{"formula": "KGeTaS5", "sg": "P1, #1", "xc": "r2SCAN+rVV10", "density [g/cm³]": 3.91, "energy above competing phases [meV/atom]": -11, "cohesive energy [eV/atom]": 4.58}
{"formula": "silicon(IV) sulfide (SiS2)", "sg": "P42/nmc, #137", "xc": "r2SCAN+rVV10", "density [g/cm³]": 2.45, "energy above competing phases [meV/atom]": 56, "cohesive energy [eV/atom]": 4.35, "experimental value": "SiS2 (Ibam): cohesive energy 4.21 eV per atom (heats of formation); SiS2 (orthorhombic, Ibam): density 2.04 g/cm³"}
{"formula": "LaGaSb2", "sg": "I-42d", "xc": "DFT (r2SCAN)", "density [g/cm³]": 6.72, "energy above competing phases [meV/atom]": 61, "cohesive energy [eV/atom]": 3.78, "states at Fermi level [per eV per atom]": 0.24}
{"formula": "CsRbCl2", "sg": "P4/mmm, #123", "xc": "r2SCAN+rVV10", "density [g/cm³]": 3.78, "energy above competing phases [meV/atom]": 6, "cohesive energy [eV/atom]": 3.36}
{"formula": "palladium(IV) oxide (PdO2)", "sg": "P63mc, #186", "xc": "r2SCAN+rVV10", "density [g/cm³]": 6.82, "cohesive energy [eV/atom]": 3.85, "experimental value": "PdO2 (rutile, P42/mnm): density 7.44 g/cm³ (powder, pycnometric)"}
{"formula": "Be3ZnPo4", "sg": "R3m, #160", "xc": "DFT (r2SCAN)", "density [g/cm³]": 7.17, "energy above competing phases [meV/atom]": 19, "cohesive energy [eV/atom]": 2.85}
{"formula": "Li2YInO4", "sg": "I-4m2, #119", "xc": "DFT (r2SCAN)", "density [g/cm³]": 5.00, "energy above competing phases [meV/atom]": 37, "cohesive energy [eV/atom]": 5.15}
{"formula": "NaSr2MnH6", "sg": "Fm-3m", "xc": "r2SCAN+rVV10", "density [g/cm³]": 3.85, "energy above competing phases [meV/atom]": 42, "cohesive energy [eV/atom]": 2.70}
{"formula": "LiBrF2", "sg": "C2", "xc": "DFT (r2SCAN)", "density [g/cm³]": 3.24, "energy above competing phases [meV/atom]": 109, "cohesive energy [eV/atom]": 2.96}
{"formula": "TaTeSe", "sg": "P3m1, #156", "xc": "r2SCAN+rVV10", "density [g/cm³]": 8.72, "energy above competing phases [meV/atom]": 50, "cohesive energy [eV/atom]": 5.15, "states at Fermi level [per eV per atom]": 0.63}
{"formula": "NaCaBO3", "sg": "C2/c, #15", "xc": "DFT (r2SCAN)", "density [g/cm³]": 2.76, "cohesive energy [eV/atom]": 5.71}
{"formula": "barium tellurite (BaTeO3)", "sg": "P21/m, #11", "xc": "r2SCAN+rVV10", "density [g/cm³]": 5.67, "energy above competing phases [meV/atom]": -23, "cohesive energy [eV/atom]": 4.81}
{"formula": "rock-salt YAs", "sg": "Fm-3m", "xc": "DFT (r2SCAN)", "density [g/cm³]": 5.51, "energy above competing phases [meV/atom]": -292, "cohesive energy [eV/atom]": 5.31, "states at Fermi level [per eV per atom]": 0.08, "experimental value": "density 5.59 g/cm³ (298 K), cohesive energy 1043 kJ/mol (heats of formation)"}
{"formula": "La4Ti3O12", "sg": "R-3, #148", "xc": "DFT (r2SCAN)", "density [g/cm³]": 6.32, "energy above competing phases [meV/atom]": 9, "cohesive energy [eV/atom]": 7.01}
{"formula": "LiTbMo2O8", "sg": "C2, #5", "xc": "DFT (r2SCAN)", "density [g/cm³]": 5.47}
{"formula": "SrIn5Sn2", "sg": "I4/mmm, #139", "xc": "DFT-PBEsol", "density [g/cm³]": 6.99, "states at Fermi level [per eV per atom]": 0.52}